Experimentally, Al2Te3 (phase not stated) has a density of 4.5 g/cm³ (300 K). When Al2Te3 (R3) is calculated with DFT (PBE), the unit-cell parameter a is 7.317 Å, the unit cell dimension c is 21.16 Å, the density ρ is 4.435 g/cm³, the average nearest-neighbor distance is 2.603 Å, the smallest first-neighbour distance of tellurium is 2.538 Å and the d_max from Te to its first coordination shell is 3.012 Å.
When an atomically thin sheet of BaSn3O4 (cell parameters taken from PbSn3O4) is calculated with DFT (PBE) (remark: doubtful), the EA is 1.26 eV.
We ran DFT (PBEsol) on HfZr2NbN4 (R3m) (+1.5% uniaxial deformation along [0001]) and found that its unit-cell parameter a is 3.165 Å, its unit cell dimension c is 31.55 Å, its density ρ is 9.277 g/cm³, its average nearest-neighbor distance is 2.237 Å, its smallest first-neighbour distance of niobium is 2.218 Å and its d_max from Nb to its first coordination shell is 2.247 Å.
When CeRu2Si2 (I4/mmm) (-3% uniaxial deformation along [100]) is calculated with SCAN (remark: doubtful), the electronic DOS in a window of about ±0.2 eV centered on the Fermi energy is 0.820 states/eV per atom and the spin polarization near E_F is 36.43 %.
We ran WC on TiN (Fm-3m) (on the lattice of ZrN) and found that its electronic DOS in a window of about ±0.2 eV centered on the Fermi energy is 0.579 states/eV per atom and its average electron speed at the Fermi level is 5.520 10⁵ m/s.
We ran DFT (PBEsol) on HfN (P63/mmc) ((0001) in-plane biaxial strain of -3%) (remark: doubtful: the k-mesh, or the interpolation on it, may be too coarse) and found that its electronic DOS in a window of about ±0.2 eV centered on the Fermi energy is 0.279 states/eV per atom and its average electron speed at the Fermi level is 5.528 10⁵ m/s.
We ran DFT (PBE) on Ga2AlP2Sb (P3m1) and found that its lowest Γ-point phonon frequency excluding acoustic modes (imaginary reported as negative) is 49.61 1/cm.
When B2 CoSi ((111) in-plane biaxial strain of +3.6%) is calculated with DFT (PBE), the theoretical bandgap energy is 0.00 eV.